{"compound": "Ca₂BiO₆As", "space_group": "Cmc2₁, orthorhombic", "system": "arsenic vacancy defect", "method": "r2SCAN with HSE06 band edges", "remark": "further charges may be stable", "emission width at 300 K (electron capture at charge -2) [eV]": 0.59}
{"compound": "beta-Ga₂O₃", "space_group": "C2/m, monoclinic", "system": "carbon replacing oxygen, Wyckoff position 4i (0.5, 0, 0.76)", "method": "r2SCAN with HSE06 band edges", "remark": "further charges may be stable", "emission width at 300 K (electron capture at charge +1) [eV]": 0.81}